Calculated properties

Compound, System, Method, Remark, "Eth (thermochemical, 0 K) [eV]"
the gas-phase dissociative electron attachment e⁻ + SnMe2Cl2 → SnMe2Cl + Cl⁻, -, B2GP-PLYP-D3(BJ)//ωB97X-D3(BJ), not checked against measurements, 0.50
the gas-phase dissociative ionization e⁻ + GeCl4(PMe3) → GeCl4 + PMe3⁺ + 2 e⁻, -, r²SCAN-D4//ωB97X-D3(BJ), not checked against measurements, 8.00
gas-phase dissociative electron attachment e⁻ + InEt → In + C2H5⁻, -, B2GP-PLYP-D3(BJ)//ωB97X-D3(BJ), not checked against measurements, 2.28
dissociative electron attachment to gas-phase AsHI yielding AsI⁻ + H, -, PBE0-D3(BJ)//ωB97X-D3(BJ), not checked against measurements, 1.24
gas-phase dissociative ionization e⁻ + Ru(CO)2(CNMe) → Ru(CO)2 + CNMe⁺ + 2 e⁻, CNMe: methyl isocyanide, CCSD(T)//ωB97X-D3(BJ), not checked against measurements, 13.14
gas-phase dissociative ionization e⁻ + Ru(dmpd) → Ru⁺ + dmpd + 2 e⁻, "dmpd: 2,4-dimethylpentadienyl", CCSD(T)//ωB97X-D3(BJ), not checked against measurements; a large triples correction; an atom's spin-orbit lowering may be too small, 10.46
gas-phase ion-pair formation e⁻ + GeH2Et → GeHEt⁺ + H⁻ + e⁻, -, CCSD(T)//ωB97X-D3(BJ), not checked against measurements, 9.94
gas-phase ion-pair formation e⁻ + B(allyl)Cl2 → BCl2⁻ + allyl⁺ + e⁻, -, PBE0-D3(BJ)//ωB97X-D3(BJ), not checked against measurements, 10.66
the gas-phase ion-pair formation e⁻ + GeBr → Ge⁺ + Br⁻ + e⁻, -, CCSD(T)//ωB97X-D3(BJ), not checked against measurements, 7.95
gas-phase dissociative electron attachment e⁻ + Ir(Me-amd)(cod) → Ir(cod) + Me-amd⁻, "Me-amd: N,N'-dimethylacetamidinato, cod: 1,5-cyclooctadiene", B2GP-PLYP-D3(BJ)//ωB97X-D3(BJ), not checked against measurements, 3.31
CH2F⁺ formation from gas-phase CH2FO (e⁻ + CH2FO → CH2F⁺ + O + 2e⁻), parent molecule: fluoromethoxy radical, r²SCAN-D4//ωB97X-D3(BJ), not checked against measurements, 13.72
gas-phase dissociative electron attachment e⁻ + HfCl3(acac) → HfCl3 + acac⁻, acac: acetylacetonato, r²SCAN-D4//ωB97X-D3(BJ), not checked against measurements, 2.79
gas-phase dissociative ionization e⁻ + Ta(OEt)3 → Ta(OEt)2 + OEt⁺ (rearranged) + 2 e⁻, -, B2GP-PLYP-D3(BJ)//ωB97X-D3(BJ), not checked against measurements; a ground state's spin is unsure, 11.20
the gas-phase dissociative electron attachment e⁻ + AlMe(NMe2)2 → Al(NMe2)2⁻ + CH3, -, r²SCAN-D4//ωB97X-D3(BJ), not checked against measurements, 2.26
gas-phase ion-pair formation e⁻ + NbEtF4 → NbEtF3⁺ + F⁻ + e⁻, -, ωB97M-V//ωB97X-D3(BJ), not checked against measurements, 9.32
gas-phase dissociative electron attachment e⁻ + ZrMeF → ZrF + CH3⁻, -, B2GP-PLYP-D3(BJ)//ωB97X-D3(BJ), not checked against measurements; a ground state's spin is unsure; spin-contaminated, 2.97
gas-phase dissociative electron attachment e⁻ + Ru(allyl)(CO)2 → Ru(CO)2⁻ + allyl, -, r²SCAN-D4//ωB97X-D3(BJ), not checked against measurements, 1.53
gas-phase ion-pair formation e⁻ + Zn(Me-amd) → Zn⁺ + Me-amd⁻ + e⁻, "Me-amd: N,N'-dimethylacetamidinato", r²SCAN-D4//ωB97X-D3(BJ), not checked against measurements, 9.10
gas-phase dissociative ionization e⁻ + AlMe → Al⁺ + CH3 + 2 e⁻, -, B2GP-PLYP-D3(BJ)//ωB97X-D3(BJ), not checked against measurements, 8.85
Se(SiH3)⁺ formation from gas-phase Se(SiH3)Cl (e⁻ + Se(SiH3)Cl → Se(SiH3)⁺ + Cl + 2e⁻), -, CCSD(T)//ωB97X-D3(BJ), not checked against measurements, 11.59
gas-phase dissociative electron attachment e⁻ + Ru(allyl)Cl(CO)2 → Ru(allyl)Cl(CO)⁻ + CO, -, B2GP-PLYP-D3(BJ)//ωB97X-D3(BJ), not checked against measurements, -0.38
TiCl2Br⁺ formation from gas-phase TiCl3Br (e⁻ + TiCl3Br → TiCl2Br⁺ + Cl + 2e⁻), -, r²SCAN-D4//ωB97X-D3(BJ), not checked against measurements, 12.72
gas-phase dissociative ionization e⁻ + TeMe(SMe) → Te(SMe)⁺ + CH3 + 2 e⁻, -, CCSD(T)//ωB97X-D3(BJ), not checked against measurements; a ground state's spin is unsure, 10.33
"SnCl4⁻/SnCl4(py) DEA channel (gas phase, intact pyridine as the neutral fragment)", py: pyridine, ωB97M-V//ωB97X-D3(BJ), not checked against measurements, -1.77